DFT results

CoAl<sub>3</sub> (space group Cmcm) by PBEsol+DMFT → largest local d moment surviving at long times in the paramagnet 0.123 μ_B, maximum instantaneous local moment of a d shell 1.348 μ_B, mass enhancement m*/m 1.218
Nb<sub>2</sub>Co<sub>3</sub>Ni<sub>3</sub> (space group C222) by PBEsol+DMFT → largest local d moment surviving at long times in the paramagnet 0.532 μ_B, maximum instantaneous local moment of a d shell 1.740 μ_B, mass enhancement m*/m 1.690
Zn<sub>2</sub>MoWS<sub>8</sub> (space group P2) by PBEsol+DMFT → largest local d moment surviving at long times in the paramagnet 0.065 μ_B, maximum instantaneous local moment of a d shell 1.750 μ_B, mass enhancement m*/m 1.040
Ti4GaSiC2 (space group P-6m2) by PBEsol+DMFT → largest local d moment surviving at long times in the paramagnet 0.088 μ_B, maximum instantaneous local moment of a d shell 1.567 μ_B, mass enhancement m*/m 1.102
In<sub>2</sub>CrN<sub>3</sub> (space group C2/m) by PBEsol+DMFT → largest local d moment surviving at long times in the paramagnet 3.019 μ_B, maximum instantaneous local moment of a d shell 3.193 μ_B
V<sub>2</sub>Mn<sub>3</sub>Al (space group Cmmm), +0.8% uniaxial strain along [100] by PBEsol+DMFT → largest local d moment surviving at long times in the paramagnet 1.076 μ_B, maximum instantaneous local moment of a d shell 2.293 μ_B, mass enhancement m*/m 2.180
MoWN (space group Pmmn) by PBEsol+DMFT → largest local d moment surviving at long times in the paramagnet 0.063 μ_B, maximum instantaneous local moment of a d shell 1.722 μ_B, mass enhancement m*/m 1.062
Ru<sub>2</sub>C (space group Pnnm) by PBEsol+DMFT → largest local d moment surviving at long times in the paramagnet 0.159 μ_B, maximum instantaneous local moment of a d shell 1.593 μ_B, mass enhancement m*/m 1.223
Mn<sub>3</sub>FeAl<sub>4</sub> (space group P4/mmm), +3% biaxial strain in the (110) plane, other dimensions held by PBEsol+DMFT → largest local d moment surviving at long times in the paramagnet 2.373 μ_B, maximum instantaneous local moment of a d shell 2.837 μ_B
ZrRuNiIn (space group F-43m) by PBEsol+DMFT → largest local d moment surviving at long times in the paramagnet 0.126 μ_B, maximum instantaneous local moment of a d shell 1.460 μ_B, mass enhancement m*/m 1.259
MoSi (space group Pm-3m) by PBEsol+DMFT → largest local d moment surviving at long times in the paramagnet 0.209 μ_B, maximum instantaneous local moment of a d shell 1.758 μ_B, mass enhancement m*/m 1.162
GdNi2 (space group Fd-3m) by PBEsol+DMFT → largest local d moment surviving at long times in the paramagnet 0.055 μ_B, maximum instantaneous local moment of a d shell 1.024 μ_B, mass enhancement m*/m 1.248
ZrMo<sub>2</sub>N (space group P4/nmm) by PBEsol+DMFT → largest local d moment surviving at long times in the paramagnet 0.093 μ_B, maximum instantaneous local moment of a d shell 1.748 μ_B, mass enhancement m*/m 1.095
CuNb2S5O (space group P1) by PBEsol+DMFT → largest local d moment surviving at long times in the paramagnet 0.062 μ_B, maximum instantaneous local moment of a d shell 1.623 μ_B, mass enhancement m*/m 1.025
FeMn<sub>3</sub>B<sub>2</sub> (space group Fmm2) by PBEsol+DMFT → largest local d moment surviving at long times in the paramagnet 0.475 μ_B, maximum instantaneous local moment of a d shell 2.005 μ_B, mass enhancement m*/m 1.541
MnGe<sub>2</sub>I<sub>6</sub> (space group C2/m), on the lattice of MgGe2I6 by PBEsol+DMFT → largest local d moment surviving at long times in the paramagnet 4.878 μ_B, maximum instantaneous local moment of a d shell 4.891 μ_B
MnFeIr<sub>2</sub> (space group I-4m2) by PBEsol+DMFT → largest local d moment surviving at long times in the paramagnet 2.713 μ_B, maximum instantaneous local moment of a d shell 3.148 μ_B
WMo<sub>2</sub> (space group P4/nmm) by PBEsol+DMFT → largest local d moment surviving at long times in the paramagnet 0.061 μ_B, maximum instantaneous local moment of a d shell 1.747 μ_B, mass enhancement m*/m 1.071
Cu3Au-type Ni<sub>3</sub>Sn, +3% biaxial strain in the (001) plane by PBEsol+DMFT → largest local d moment surviving at long times in the paramagnet 0.123 μ_B, maximum instantaneous local moment of a d shell 0.999 μ_B, mass enhancement m*/m 1.640
Co<sub>2</sub>TaAl<sub>3</sub> (space group Cmmm) by PBEsol+DMFT → largest local d moment surviving at long times in the paramagnet 0.259 μ_B, maximum instantaneous local moment of a d shell 1.439 μ_B, mass enhancement m*/m 1.374
Sr<sub>2</sub>AgCuO<sub>4</sub> (space group C2/m) by PBEsol+DMFT → largest local d moment surviving at long times in the paramagnet 0.059 μ_B, maximum instantaneous local moment of a d shell 0.770 μ_B
CaFe<sub>2</sub>Al<sub>3</sub> (space group P4/mmm), +1.12% shear strain between [110] and [001] by PBEsol+DMFT → largest local d moment surviving at long times in the paramagnet 1.161 μ_B, maximum instantaneous local moment of a d shell 1.984 μ_B, mass enhancement m*/m 2.518
FeIr<sub>5</sub> (space group Cmmm) by PBEsol+DMFT → largest local d moment surviving at long times in the paramagnet 1.271 μ_B, maximum instantaneous local moment of a d shell 2.208 μ_B, mass enhancement m*/m 1.586
HfZrRu2P2 (space group P-4m2) by PBEsol+DMFT → largest local d moment surviving at long times in the paramagnet 0.120 μ_B, maximum instantaneous local moment of a d shell 1.453 μ_B, mass enhancement m*/m 1.064
Mn<sub>4</sub>SSe<sub>3</sub> (space group Cm) by PBEsol+DMFT (remark: not the ground state) → largest local d moment surviving at long times in the paramagnet 4.815 μ_B, maximum instantaneous local moment of a d shell 4.833 μ_B
Ca<sub>3</sub>LaFe<sub>4</sub>C<sub>4</sub> (space group I4mm), -1.5% biaxial strain in the (100) plane by PBEsol+DMFT → largest local d moment surviving at long times in the paramagnet 0.202 μ_B, maximum instantaneous local moment of a d shell 1.698 μ_B, mass enhancement m*/m 1.186
La<sub>6</sub>GaFeO<sub>2</sub> (space group Fm-3m) by PBEsol+DMFT (remark: not the ground state) → largest local d moment surviving at long times in the paramagnet 2.885 μ_B, maximum instantaneous local moment of a d shell 2.975 μ_B
Ti<sub>3</sub>C<sub>2</sub>Ge MAX phase, -1.6% biaxial strain in the (0001) plane by PBEsol+DMFT → largest local d moment surviving at long times in the paramagnet 0.087 μ_B, maximum instantaneous local moment of a d shell 1.545 μ_B, mass enhancement m*/m 1.093
TiCrNiAl (space group F-43m), +2.4% uniaxial strain along [001], other dimensions held by PBEsol+DMFT → largest local d moment surviving at long times in the paramagnet 2.481 μ_B, maximum instantaneous local moment of a d shell 2.980 μ_B
TaNbPd (space group P4/nmm) by PBEsol+DMFT → largest local d moment surviving at long times in the paramagnet 0.112 μ_B, maximum instantaneous local moment of a d shell 1.727 μ_B, mass enhancement m*/m 1.050
ZrTi2CuN (space group P4/mmm) by PBEsol+DMFT → largest local d moment surviving at long times in the paramagnet 0.223 μ_B, maximum instantaneous local moment of a d shell 1.603 μ_B, mass enhancement m*/m 1.252
YNiSb (space group P6<sub>3</sub>/mmc) by PBEsol+DMFT → largest local d moment surviving at long times in the paramagnet 0.029 μ_B, maximum instantaneous local moment of a d shell 0.943 μ_B, mass enhancement m*/m 1.080